{"compound": "amorphous SiO2 with a methylated surface, used as a model of SiOCH, having 2.8 Si-CH3 and 1.4 OH per square nanometer", "system": "reaction [C7H18NO2Si]* + Ru(tmm)(CO)3 → [C7H18NO2Si]Ru(tmm)(CO)2* + CO (Ru(tmm)(CO)3 = tricarbonyl(trimethylenemethane)ruthenium) at a full inhibitor layer of (3-aminopropyl)triethoxysilane (bound by APTES + H* → SiC7H18NO2* + C2H6O; 0.7 per nm²), 1.45 nm² supercell, gas pressure 10 Pa", "method": "transition-state theory on rev-vdW-DF2//r2SCAN+rVV10", "remark": "not checked against measurements; one patch of a glass that a learned potential made; the slab may have a lower form; with estimated vibrations", "activation energy from the local Arrhenius slope for gaseous product desorption at 250 °C [eV]": 0.14, "base-10 logarithm of the product desorption rate constant in s⁻¹ at 250 °C": 12.6}
{"compound": "HfO2(-111) (monoclinic, hydroxylated, terminal OH 2.3/nm², bridging OH 2.3/nm²)", "system": "reaction C3H9OSi* + H* → C3H10OSi at a full inhibitor layer of (dimethylamino)trimethylsilane (bound by SiMe3(NMe2) + H* → SiC3H9* + C2H7N; 3.1 per nm²), lateral cell area: 1.31 nm²", "method": "transition-state theory on r2SCAN+rVV10", "remark": "this method missed its lab check on layers' densities and losses", "activation energy from the local Arrhenius slope for gaseous product desorption at 250 °C [eV]": 1.19, "log10 of the prefactor of desorption of the gaseous product in s⁻¹ at 250 °C": 18.3, "base-10 logarithm of the product desorption rate constant in s⁻¹ at 250 °C": 6.8}